Computed values

Li$_\text{i}$ in cubic diamond (C) was studied in r²SCAN (remark: this charge state isn't settled), where its Bader charge of the Li atom (defect charge -1) equals 0.80 e.

Within r²SCAN, Li$_\text{i}$ in α-AlF$_{3}$ (space group No. 167) is found to have a Bader charge of the Li atom (defect charge +1) of 0.93 e.

Li$_\text{i}$ in monoclinic WO$_{3}$ (space group No. 14) was studied in r²SCAN, where its Bader charge of the Li atom (defect charge +1) equals 0.93 e.

A top Li atom (originally bonded to 5 F) carrying 1 C2H5 (the surface has 1 F fewer) on LiF(100) (1.18 nm² cell) was studied in r2SCAN+rVV10, where its Bader charge of the Li atom equals 0.91 e, its total Bader charge of the ligands equals -0.86 e, its outward displacement of the Li atom equals 0.05 Å, its length of the Li atom's shortest bond to the surface equals 1.95 Å and its number of the Li atom's remaining bonds to the surface equals 4.

Within r²SCAN, interstitial Li in alpha-quartz GeO2 (space group P3121) is found to have a Bader charge of the Li atom (defect charge +1) of 0.90 e.

Within r2SCAN+rVV10, Li$_\text{Sn}$ in α-SnO (space group No. 129) is found to have a Bader charge of the Li atom (defect charge -1) of 0.90 e.